First-principles data

Crystal & Case & Functional & Remark & Result \\
\hline
amorphous mixed oxide of indium, gallium and zinc in the atomic proportions 3:1:2 & O atom (bonded to 2 In and 2 Zn; 3.45 Å from the defect) at an O vacancy (charge 0; the missing O was bonded to 1 In, 1 Ga and 2 Zn; nearest metals Ga at 1.7 Å, Zn at 1.8 Å, Zn at 1.9 Å, In at 2.6 Å and Ga at 3.3 Å) & HSE06 on r2SCAN geometries & such values missed their lab check; a learned potential made the glass & ¹⁷O quadrupolar coupling constant C_Q 1.58 MHz \\
InGaZnO$_4$ (amorphous, quench rate = 3 K/ps) & O atom (bonded to 1 In, 1 Ga and 1 Zn at 1.82 to 2.11 Å), defect-free, quenched sample 4 & HSE06 on r2SCAN geometries & such values missed their lab check; a learned potential made the glass; the sign means little, as η is near 1 & ¹⁷O quadrupolar coupling constant C_Q 4.06 MHz \\
amorphous Ga2O3 & O atom (of a hydroxyl; neighbours Ga at 1.85 Å (which has 4 O), Ga at 2.16 Å (5 O); H at 0.985 Å; 0.99 Å from the defect) at an O vacancy holding two H (charge +2; as one H on metal and a hydroxyl; the missing O was bonded to 3 Ga; nearest metals Ga at 1.8 Å, Ga at 1.8 Å, Ga at 2.6 Å, Ga at 3.1 Å and Ga at 3.5 Å) & DFT (r2SCAN) & such values missed their lab check; a learned potential made the glass & ¹⁷O quadrupolar coupling constant C_Q 7.91 MHz; quadrupole asymmetry parameter η 0.30 \\
amorphous In-Zn oxide (In:Zn = 5:1) & O atom (bonded to 4 In; 3.02 Å from the defect) at interstitial H (charge -1; as H on metal; nearest metals In at 2.0 Å, In at 2.0 Å, In at 2.7 Å, In at 3.1 Å and In at 3.2 Å) & LAK on r2SCAN geometries & such values missed their lab check; a learned potential made the glass; usually not the lowest form at this charge; includes a lasting rearrangement of the glass & ¹⁷O quadrupolar coupling constant C_Q 1.72 MHz \\
amorphous In-Ga-Zn oxide (In:Ga:Zn = 4:1:1) & O atom (bonded to 2 In, 1 Ga and 1 Zn at 2.06 to 2.18 Å), defect-free, quenched sample 4 & HSE06 on r2SCAN geometries & such values missed their lab check; a learned potential made the glass & ¹⁷O quadrupolar coupling constant C_Q -1.31 MHz \\
amorphous mixed oxide of indium, gallium and zinc in the atomic proportions 1:3:2 & O atom (neighbours Ga at 1.81 Å (which has 4 O), In at 2.11 Å (5 O), In at 2.34 Å (5 O); 2.06 Å from the defect) at an O vacancy (charge +2; the missing O was bonded to 1 In, 1 Ga and 1 Zn; nearest metals Zn at 1.7 Å, Ga at 2.0 Å, In at 2.3 Å, Ga at 2.6 Å and Ga at 2.8 Å) & HSE06 on r2SCAN geometries & such values missed their lab check; a learned potential made the glass & ¹⁷O quadrupolar coupling constant C_Q 6.62 MHz; quadrupole asymmetry parameter η 0.41 \\
amorphous In-Ga-Zn oxide (In:Ga:Zn = 1:3:6) & O atom (neighbours Ga at 1.86 Å (which has 4 O), Zn at 1.96 Å (4 O), In at 2.15 Å (6 O); 2.49 Å from the defect) at an O vacancy (charge +2; the missing O was bonded to 1 Ga and 3 Zn; nearest metals Zn at 2.1 Å, Ga at 2.3 Å, Zn at 2.5 Å, Zn at 2.6 Å and Zn at 3.1 Å) & DFT (r2SCAN) & such values missed their lab check; a learned potential made the glass; includes a lasting rearrangement of the glass; the sign means little, as η is near 1 & ¹⁷O quadrupolar coupling constant C_Q 4.39 MHz; quadrupole asymmetry parameter η 0.94 \\
amorphous mixed oxide of indium, gallium and zinc in the atomic proportions 2:2:1 & O atom (bonded to 1 In and 2 Ga; 3.85 Å from the defect) at interstitial H (charge +1; as a hydroxyl; nearest metals Ga at 2.2 Å, Ga at 2.5 Å, Ga at 2.7 Å, In at 2.8 Å and Ga at 3.3 Å) & DFT (r2SCAN) & such values missed their lab check; a learned potential made the glass & ¹⁷O quadrupolar coupling constant C_Q 5.37 MHz; quadrupole asymmetry parameter η 0.43 \\
amorphous Ga-Zn oxide (Ga:Zn = 1:5) & O atom (of a hydroxyl; neighbours Zn at 2.01 Å (which has 4 O), Zn at 2.09 Å (4 O), Zn at 2.18 Å (4 O); H at 0.969 Å; 0.97 Å from the defect) at interstitial H (charge +1; as a hydroxyl; nearest metals Zn at 2.6 Å, Zn at 2.7 Å, Zn at 2.8 Å, Zn at 3.0 Å and Zn at 3.0 Å) & LAK on r2SCAN geometries & such values missed their lab check; a learned potential made the glass; includes a lasting rearrangement of the glass & ¹⁷O quadrupolar coupling constant C_Q -6.50 MHz; quadrupole asymmetry parameter η 0.30 \\
a-In-Zn-O (cation ratio In:Zn = 1:1) & O atom (neighbours Zn at 1.94 Å (which has 4 O), In at 2.05 Å (5 O), Zn at 2.16 Å (4 O), In at 2.23 Å (6 O); 2.89 Å from the defect) at an O vacancy holding one H (charge +1; as H on metal; the missing O was bonded to 1 In and 3 Zn; nearest metals Zn at 1.9 Å, Zn at 2.0 Å, Zn at 2.2 Å, In at 2.4 Å and Zn at 3.0 Å) & DFT (r2SCAN) & such values missed their lab check; a learned potential made the glass & ¹⁷O quadrupolar coupling constant C_Q -3.74 MHz; quadrupole asymmetry parameter η 0.77 \\
amorphous In-Zn oxide (In:Zn = 1:5) & O atom (bonded to 1 In and 3 Zn at 1.98 to 2.11 Å), defect-free, quenched sample 2 & DFT (r2SCAN) & such values missed their lab check; a learned potential made the glass & ¹⁷O quadrupolar coupling constant C_Q -2.51 MHz; quadrupole asymmetry parameter η 0.57 \\
a-In-Zn-O (cation ratio In:Zn = 2:1) & O atom (bonded to 2 In and 1 Zn at 1.99 to 2.11 Å), defect-free, quenched sample 2 & DFT (r2SCAN) & such values missed their lab check; a learned potential made the glass & ¹⁷O quadrupolar coupling constant C_Q 5.31 MHz; quadrupole asymmetry parameter η 0.58 \\
amorphous In-Ga-Zn oxide (In:Ga:Zn = 1:1:2) & O atom (bonded to 1 Ga and 2 Zn; 3.29 Å from the defect) at an O vacancy holding one H (charge +1; as H on metal; the missing O was bonded to 2 In and 2 Zn; nearest metals In at 1.9 Å, Zn at 2.5 Å, In at 2.6 Å, Zn at 3.0 Å and Zn at 3.4 Å) & DFT (r2SCAN) & such values missed their lab check; a learned potential made the glass & ¹⁷O quadrupolar coupling constant C_Q 4.74 MHz; quadrupole asymmetry parameter η 0.63 \\
amorphous mixed oxide of indium, gallium and zinc in the atomic proportions 1:1:4 & O atom (bonded to 1 Ga and 3 Zn; 3.85 Å from the defect) at interstitial H (charge +1; as a hydroxyl; nearest metals Zn at 2.5 Å, Zn at 2.5 Å, Zn at 2.6 Å, Zn at 2.7 Å and Ga at 3.2 Å) & HSE06 on r2SCAN geometries & such values missed their lab check; a learned potential made the glass & ¹⁷O quadrupolar coupling constant C_Q 2.53 MHz \\
amorphous mixed oxide of indium, gallium and zinc in the atomic proportions 10:1:1 & O atom (bonded to 3 In and 1 Zn; 3.47 Å from the defect) at interstitial H (charge -1; as H on metal; nearest metals In at 1.9 Å, In at 2.2 Å, In at 2.6 Å, In at 3.2 Å and In at 3.3 Å) & HSE06 on r2SCAN geometries & such values missed their lab check; a learned potential made the glass; usually not the lowest form at this charge & ¹⁷O quadrupolar coupling constant C_Q 3.28 MHz \\
amorphous In-Ga-Zn oxide (In:Ga:Zn = 4:2:3) & O atom (bonded to 3 In and 1 Zn; 3.04 Å from the defect) at interstitial H (charge +1; as a hydroxyl; nearest metals Zn at 2.3 Å, In at 2.4 Å, Ga at 2.5 Å, Zn at 2.7 Å and In at 3.0 Å) & DFT (r2SCAN) & such values missed their lab check; a learned potential made the glass; includes a lasting rearrangement of the glass & ¹⁷O quadrupolar coupling constant C_Q 4.23 MHz; quadrupole asymmetry parameter η 0.44 \\